Calculated properties

r2SCAN predicts that a Pb substitutional on S (Pb_S) (site 1 of 3) in triclinic C3 Cu2 S3 (P-1) (1 in 12) has an a-axis lattice constant of 3.888 angstrom, a lattice constant b of 8.299 angstrom, a unit-cell parameter c of 8.617 angstrom, a mean nearest-neighbor distance d_NN of the dopant site of 2.273 angstrom and a relative change in volume per atom of 2.726 %. r2SCAN+SOC gives the (10-10) surface of Sc2SiTe (R-3m) (5.7 Å film) a vacuum work function of 3.3 eV. PBEsol gives a (100) slab of tetragonal TiIrAl2 intermetallic (I-4m2) (7.8 Å film) a surface energy σ of 2.0 J m⁻². HSEsol gives a neutral vacant Pt site (Va_Pt) (site 1 of 3) in trigonal Pt3 S4 Se4 Ta1 (P3m1) (36-atom cell) a density of states N(E) averaged over approximately E_F ± 0.4 eV of 0.319 states/eV per atom. EAM (force field) gives rhombohedral Fe5Pt intermetallic (R-3m) (remark: not the ground state) a shear modulus (VRH average) of 23.92 GPa, a modulus of elasticity (Hill average) of 67.63 GPa, a stiffness matrix element C11 of 165.5 GPa, a stiffness matrix element C12 of 115.7 GPa, a stiffness matrix element C13 of 111.9 GPa and a stiffness matrix element C33 of 163.3 GPa. Experimentally, Si0.5Ge0.5 (alloy, amorphous) has an optical gap of 1.43 eV (film, hydrogenated a-Si,Ge:H, about 50 at.% Ge, magnetron sputtered, Tauc plot). HSE06 predicts that a Sb substitutional on Si (Sb_Si) in tetragonal ordered Si0.5Ge0.5 (P4122) (1 in 32) has a calculated largest spacing between adjacent energy levels near the Fermi level of 0.890 eV and a calculated electronic gap between occupied and empty levels of 0.000 eV. PET-OMat-S (machine-learned potential) predicts that tetragonal Al1 As2 In2 Sb1 (I-4m2) has a stiffness matrix element C44 of 31.19 GPa, a Poisson's ratio from the Hill-averaged bulk and shear moduli of 0.288, an estimated Vickers hardness (empirical correlation) of 3.668 GPa, an isotropic aggregate V_P of 4.057 km s⁻¹, a v_t (polycrystal) of 2.214 km s⁻¹ and a θ_D from elastic constants of 237.9 K. AM05 gives a (101) slab of tetragonal Mg4Sc5Rh intermetallic (P4/mmm) (9.6 Å film) a vacuum work function of 2.7 eV. r2SCAN gives a Tl substitutional on Cd (Tl_Cd) in tetragonal BeCd4Te5 (beryllium cadmium telluride) (I-4) (1 in 12) a substitution energy of 1.3 eV. r2SCAN gives a neutral Ni vacancy (site 1 of 4) in Ni7Ge4 (P-6m2) (33-atom cell) an average outward movement of the atoms coordinating the defect site of -0.068 angstrom and a max. displacement of host atoms of 0.194 angstrom. HSE06+D3(BJ) predicts that a neutral vacant Br site (Va_Br) in triclinic Br2 I2 Zr1 (P-1) (30-atom cell, from the pure elements) (remark: doubtful: it includes the strain energy of another functional's geometry) has a formation enthalpy of 3.0 eV. SevenNet-l3i5 (machine-learned potential) gives a (110) slab of tetragonal ZnAl intermetallic (P4/mmm) (7.9 Å film) a surface energy σ of 0.7 J m⁻².